C12H12CuN8 (space group P-1) by r2SCAN+rVV10 -> average Bader volume per Cu atom 9.9 Å3, average Bader volume per C atom 10.0 Å3, average Bader volume per N atom 13.9 Å3, average Bader volume per H atom 6.2 Å3
Ni3InSn5 (space group No. 12) by r2SCAN meta-GGA -> average Bader volume per Ni atom 15.5 Å3, average Bader volume per In atom 23.2 Å3, average Bader volume per Sn atom 25.3 Å3
BiSc2TeO8 (space group No. 65) by r2SCAN meta-GGA -> average Bader volume per Bi atom 15.6 Å3, average Bader volume per Sc atom 8.6 Å3, average Bader volume per Te atom 8.5 Å3, average Bader volume per O atom 13.8 Å3
FePS (space group No. 10) by r2SCAN meta-GGA -> average Bader volume per Fe atom 9.3 Å3, average Bader volume per P atom 15.3 Å3, average Bader volume per S atom 15.6 Å3
Ba4OCl6 (space group No. 186) by r2SCAN+rVV10 -> average Bader volume per Ba atom 26.1 Å3, average Bader volume per O atom 16.4 Å3, average Bader volume per Cl atom 32.5 Å3
Cs3ZnMn2Cl9 (space group No. 160) by r2SCAN+U+rVV10 -> average Bader volume per Cs atom 35.7 Å3, average Bader volume per Zn atom 10.3 Å3, average Bader volume per Mn atom 11.0 Å3, average Bader volume per Cl atom 29.2 Å3
Ca2V2O7 (space group No. 12) by r2SCAN meta-GGA -> average Bader volume per Ca atom 12.6 Å3, average Bader volume per V atom 7.4 Å3, average Bader volume per O atom 17.4 Å3
K2LiTlSb2 (space group No. 72) by r2SCAN+rVV10 -> average Bader volume per K atom 24.0 Å3, average Bader volume per Li atom 4.3 Å3, average Bader volume per Tl atom 28.9 Å3, average Bader volume per Sb atom 55.4 Å3
Co4Ni4Pt5 (space group I4/m) by r2SCAN meta-GGA -> average Bader volume per Co atom 10.1 Å3, average Bader volume per Ni atom 10.8 Å3, average Bader volume per Pt atom 16.3 Å3
Ru3Rh (space group P-6m2) by r2SCAN meta-GGA -> average Bader volume per Ru atom 13.4 Å3, average Bader volume per Rh atom 14.0 Å3
C20H17F5N2O2 (space group No. 1) by r2SCAN+rVV10 -> average Bader volume per C atom 8.5 Å3, average Bader volume per H atom 6.5 Å3, average Bader volume per O atom 12.9 Å3, average Bader volume per N atom 15.8 Å3, average Bader volume per F atom 15.0 Å3
GdHPo (space group P-6m2) by r2SCAN meta-GGA -> average Bader volume per Gd atom 17.7 Å3, average Bader volume per H atom 9.0 Å3, average Bader volume per Po atom 37.4 Å3
Y5Zn2Al (space group No. 140) by r2SCAN meta-GGA -> average Bader volume per Y atom 20.3 Å3, average Bader volume per Zn atom 31.6 Å3, average Bader volume per Al atom 42.0 Å3
CaMgCuGa (space group No. 12) by r2SCAN meta-GGA -> average Bader volume per Ca atom 15.5 Å3, average Bader volume per Mg atom 7.3 Å3, average Bader volume per Cu atom 25.5 Å3, average Bader volume per Ga atom 34.7 Å3
La6Ag2CN (space group No. 14) by r2SCAN meta-GGA -> average Bader volume per La atom 26.0 Å3, average Bader volume per Ag atom 38.5 Å3, average Bader volume per C atom 18.7 Å3, average Bader volume per N atom 16.4 Å3
AuCu3-type LaBi3 by r2SCAN+rVV10 -> average Bader volume per La atom 24.0 Å3, average Bader volume per Bi atom 33.1 Å3